Calculated properties

Compound  Space group  Functional  Lattice constant a [Å]  Lattice constant c [Å]
N2 Nb1 Zr1  P-6m2, no. 187  PBE  3.070  5.571